First-principles data

a-InGaZnO4 obtained at a quenching rate of 270 K ps⁻¹, O atom (neighbours Ga at 1.99 Å (which has 5 O), In at 2.06 Å (4 O), In at 2.07 Å (5 O); 3.16 Å from the defect) at an O vacancy (charge 0; the missing O was bonded to 2 In, 1 Ga and 1 Zn; nearest metals Zn at 1.8 Å, In at 1.9 Å, In at 2.7 Å, Ga at 3.3 Å and Ga at 3.5 Å)
functional: DFT-r2SCAN
remark: such values missed their lab check; a learned potential made the glass; includes a lasting rearrangement of the glass
quadrupole coupling C_Q of ¹⁷O: 5.54 MHz
field-gradient asymmetry η: 0.35

w-aluminium nitride, migration of the Y_Al–V_Al pair, path: the lowest for long-range travel within one plane, charge -3
functional: DFT-PBEsol
remark: a rival form or path lies close; not checked against measurements
migration volume (positive if pressure raises the barrier): 0.0 Å³
slope of the migration barrier with tensile biaxial strain in the (001) plane: 199 meV/%
slope of the migration barrier with tensile strain under uniaxial stress along [100] (minimum over orientations): 8 meV/%
slope of the migration barrier with tensile strain under uniaxial stress along [100] (maximum over orientations): 170 meV/%

reaction Nb(CH3NCH2)(N(CH3)2)* → Nb(N(CH3)2)* + CH3NCH2* on Si-terminated NbSi2(10-12)
functional: r²SCAN+rVV10//rev-vdW-DF2
remark: this method puts whole depositions too far uphill
reaction energy (each species adsorbed separately): 0.20 eV

OH/H-terminated Si(100)-(2×1) (one of each per dimer, all OH on the same side of the dimer row), surface Si atom (bonded to O and 3 Si; 1.5 Å below the surface's top heavy atom; one of 4 alike)
functional: HSE06 ΔSCF on r²SCAN+rVV10 geometries
core-level Si 2p3/2 binding energy (from the vacuum level, calibrated to one measured line): 104.65 eV
core-level Si 2p3/2 binding-energy shift (relative to the substrate's own line): 0.97 eV

W(CO)6 adsorbate on a hydroxylated α-Al2O3(0001) surface with a bridging OH coverage of 15.3 per nm², 0.73 intact molecules per nm²
functional: r²SCAN+rVV10
net Bader charge on the adsorbate: -0.01 e
vacuum level shift on adsorption: -0.13 eV

Ru (elemental ruthenium) [P63/mmc, #194], self-supporting film (orientation (10-10), thickness 0.23 nm), atomic layers: 2, termination: Ru (both surfaces), as-cut outer layer spacing: 0.78 Å
functional: PBEsol on rescaled r²SCAN geometries
remark: the relaxation wasn't fully converged
density of states at the Fermi level: 1.53 states/(eV atom)

Ga2O3 with an amorphous structure, Ga atom (bonded to 4 O; 3.57 Å from the defect) at an O vacancy (charge 0; the missing O was bonded to 3 Ga; nearest metals Ga at 1.1 Å, Ga at 1.7 Å, Ga at 2.6 Å, Ga at 3.1 Å and Ga at 3.5 Å)
functional: LAK on r²SCAN geometries
remark: such values missed their lab check; a learned potential made the glass
quadrupole coupling C_Q of ⁷¹Ga: 17.2 MHz

monoclinic HfO2 [P21/c], Al on Hf's site next to interstitial H, charge +1, spin 1/2, about C1 symmetry, nucleus: Hf with 7 O at 2.02 to 2.25 Å, 2.2 Å from the atom with the most spin
functional: r²SCAN on HSE06 geometries
remark: a lower, rearranged state exists
net spin on the atom (in its Voronoi cell): -0.007 electrons

*CHNH → *CH + *NH on the Al-terminated (110) facet of Al3Ta
functional: rev-vdW-DF2
remark: this method missed its lab check
activation barrier from the adsorbed reactant: 0.80 eV

bond scission in a free In(O2CH) molecule yielding In and O2CH
functional: ωB97M-V//ωB97X-D3(BJ)
remark: not checked against measurements
bond dissociation energy at 0 K: 4.51 eV

cubic yttrium sesquioxide [Ia-3, #206], point defect Hf_Y, 24d Wyckoff site, 6-fold oxygen coordination, average distance 2.28 Å, chemical potentials equal to those of the pure elements
functional: rev-vdW-DF2 with HSE06 band edges
remark: a lower state may be missing; not checked against measurements
formation energy with Fermi level in mid gap: -0.32 eV
most stable charge with Fermi level in mid gap: 1 e

orthorhombic Hf0.5Zr0.5O2(100) film on an amorphous SiO2 substrate, O atom (bonded to 2 Hf at 2.08 to 2.23 Å and 2 Zr at 2.14 to 2.27 Å; 2.6 Å from the defect's centre; 5.1 Å into the orthorhombic Hf0.5Zr0.5O2 from the interface) at an O vacancy (charge +2; 5.7 Å into the orthorhombic Hf0.5Zr0.5O2 from the interface) in a stack
functional: HSE06 ΔSCF
remark: atoms' shifts narrowly missed their lab check; one small model of the interface; the alloy is an ordered stand-in; atoms move off their sites; the defect has rebonded away from its first site
core-level O 1s binding-energy shift (relative to the same atom without the defect): 0.43 eV

free-standing 1T-ZrS2 monolayer with one Zr atom replaced by vanadium
functional: DFT-HSE06
remark: one charge is never the lowest in HSE06 (negative U); such values missed their lab check
transition level above valence band (+2/+1): 0.27 eV
transition level below conduction band (+2/+1): 1.78 eV
transition level relative to the vacuum level (+2/+1): -6.84 eV
transition level above valence band (+1/0): 0.18 eV
transition level below conduction band (+1/0): 1.88 eV
transition level relative to the vacuum level (+1/0): -6.93 eV

SiO2 (silicon(IV) oxide), primary O recoil, α-quartz lattice, CN = 2 (Si), N_atoms = 180, T = 0 K, angle of recoil to [000-1] ≈ 3°, to an outward bond vector = 45°, impact parameter b = 1.2 Å for Si at 1.1 Å along the recoil direction, E_PKA = 20.6 eV, single run
functional: RPBE on r²SCAN geometries
remark: not checked against measurements
energy stored in the relaxed damage: 9.17 eV

gas-phase reaction Se(OtBu)2 + NH3 → Se(NH2)(OtBu) + tBuOH
functional: ωB97M-V
remark: not checked against measurements; the barrier from the reactants' complex may be much higher
activation enthalpy at 298 K (one step, from separated reactants): 151.2 kJ/mol
Gibbs energy of activation at 298 K and 1 bar (one step, from separated reactants): 198 kJ/mol
Gibbs energy of activation at 500 K and 1 bar (one step, from separated reactants): 230 kJ/mol
Gibbs energy of activation at 700 K and 1 bar (one step, from separated reactants): 261 kJ/mol
activation entropy at 298 K and 1 bar (one step, from separated reactants): -157 J/(mol K)

Al(CH3) adsorbed on Al/Ir-terminated IrAl(110), cell cross-section 1.02 nm^2
functional: rev-vdW-DF2
remark: at best metastable in rev-vdW-DF2; a forced packing, past saturation
work function (11.7 per nm²): 3.85 eV
mean Bader charge per adsorbate (11.7 per nm²): 0.88 e